{"formula": "Ge(N₂H₆)F₆·H₂O", "sg": "No. 62", "xc": "r2SCAN+rVV10", "distance to the next valence band [eV]": 0.00}
{"formula": "Chevrel-phase Mo₆Se₈Sm", "xc": "r2SCAN meta-GGA", "permittivity at 633 nm (ε1)": 19, "permittivity at 633 nm (ε2)": 11}
{"formula": "Ga₄IrZn", "sg": "No. 140", "xc": "r2SCAN meta-GGA", "electrons per atom (filled shells, Ir 5d)": 8.1, "band centre from the Fermi level (filled shells, Ir 5d) [eV]": -3.14, "electrons per atom (filled shells, Zn 3d)": 9.9, "band centre from the Fermi level (filled shells, Zn 3d) [eV]": -7.60, "electrons per atom (filled shells, Ga 4s)": 1.2, "band centre from the Fermi level (filled shells, Ga 4s) [eV]": -6.17}
{"formula": "C₁₇H₁₆BrNO₃S", "sg": "No. 2", "xc": "r2SCAN+rVV10", "energy above hull [meV/atom]": 241, "cohesive energy [eV/atom]": 4.93, "density [g/cm³]": 1.71}
{"formula": "Na4Ca2SnAs4", "sg": "Cc", "xc": "r2SCAN+rVV10", "nearest neighbours (Sn–As) [Å]": 2.56, "nearest neighbours (Na–As) [Å]": 2.84, "nearest neighbours (Ca–As) [Å]": 2.95}
{"formula": "I₄KPu", "sg": "No. 36", "xc": "r2SCAN+U", "energy above hull [meV/atom]": 60, "density [g/cm³]": 4.40}
{"formula": "CoInLa₃", "sg": "No. 167", "xc": "r2SCAN meta-GGA", "plasma frequency [eV]": 3.72, "rms Fermi velocity [×10⁵ m/s]": 4.27, "resistivity times mean free path [×10⁻¹⁶ Ω m²]": 16.3, "lowest plasma frequency [eV]": 3.67, "highest plasma frequency [eV]": 3.80, "resistivity times mean free path along best axis [×10⁻¹⁶ Ω m²]": 15.9}
{"formula": "K₂NbO₁₅Si₆", "sg": "No. 2", "xc": "r2SCAN meta-GGA", "site moments (Nb) [μB]": 0.48}
{"formula": "La₂MnSi₂", "sg": "No. 12", "xc": "r2SCAN meta-GGA", "volume [Å³ per atom]": 23.9}
{"formula": "EuSn2O2(OH)2", "sg": "P21", "xc": "r2SCAN+rVV10", "net moment [μB per atom]": 0.00}
{"formula": "Br₂F₄KSb", "sg": "No. 84", "xc": "HSE06 hybrid DFT", "calculated least direct gap [eV]": 4.33, "calculated band gap with spin-orbit coupling [eV]": 4.06, "calculated least direct gap with spin-orbit coupling [eV]": 4.28}
{"formula": "C10H8N6Se2Zn", "sg": "Cmce", "xc": "r2SCAN+rVV10", "hole density of states mass [m_e]": 14, "effective density of valence states at 300 K [per cm³]": 1.3e+21, "distance to the next valence band [eV]": 0.00}
{"formula": "CdO₇Rb₄Si₂", "sg": "No. 2", "xc": "r2SCAN meta-GGA", "hole mass (at 4° from [011]) [m_e]": 4.6, "hole mass (at 20° from the normal to the bc plane) [m_e]": 15}
{"formula": "FeRhV₆", "sg": "No. 65", "xc": "r2SCAN meta-GGA", "remark": "metallic, and in good metals electrons carry most of the heat", "bulk over shear modulus": 2.30, "longitudinal sound speed [km/s]": 6.08, "transverse sound speed [km/s]": 3.19, "mean sound speed [km/s]": 3.57, "Debye temperature [K]": 452, "minimum lattice thermal conductivity [W/(m K)]": 1.3}
{"formula": "Cl₈H₂MoTl", "sg": "No. 2", "xc": "r2SCAN+U+rVV10", "electrons per atom (filled shells, Cl 3p)": 5.3, "band centre from the valence band top (filled shells, Cl 3p) [eV]": -2.21}
{"formula": "alpha-indium(I) chloride", "measured": "cohesive energy = 2.95 eV per atom, density = 4.2 g/cm³", "xc": "r2SCAN+rVV10", "energy above hull [meV/atom]": 3, "cohesive energy [eV/atom]": 2.99, "density [g/cm³]": 4.45}
{"formula": "BiMgRh₂", "sg": "No. 139", "xc": "r2SCAN meta-GGA", "states at the Fermi level per eV per atom of its element (Rh 4d)": 0.33, "states at the Fermi level per eV per atom of its element (Bi 6s)": 0.026, "states at the Fermi level per eV per atom of its element (Bi 6p)": 0.21}
{"formula": "Hf₃Rh₂Si₃", "sg": "No. 63", "xc": "r2SCAN meta-GGA", "nearest neighbours (Rh–Si) [Å]": 2.36, "nearest neighbours (Hf–Si) [Å]": 2.71}
{"formula": "Tb3CuAl3Ge2", "sg": "P-62m", "xc": "r2SCAN meta-GGA", "bulk modulus [GPa]": 90}
{"formula": "H₆LiNaZn₂", "sg": "No. 15", "xc": "HSE06 hybrid DFT", "calculated least direct gap [eV]": 4.63, "calculated band gap with spin-orbit coupling [eV]": 4.20}
{"formula": "Au₂InSc₃", "sg": "No. 164", "xc": "r2SCAN meta-GGA", "interband ε2 (0.5 eV)": 69, "interband ε2 (0.75 eV)": 35, "interband ε2 (1 eV)": 26, "interband ε2 (1.25 eV)": 25, "interband ε2 (1.5 eV)": 21, "interband ε2 (2 eV)": 16}
{"formula": "Pb2CoTeO6", "sg": "R-3", "xc": "r2SCAN+U", "distance to the next valence band of its spin [eV]": 0.01}
{"formula": "BiCd₂O₆Zr", "sg": "No. 146", "xc": "r2SCAN meta-GGA", "nearest neighbours (Zr–O) [Å]": 2.06, "nearest neighbours (Bi–O) [Å]": 2.20, "nearest neighbours (Cd–O) [Å]": 2.22}
{"formula": "PdZr", "sg": "No. 63", "xc": "r2SCAN meta-GGA", "volume [Å³ per atom]": 19.0}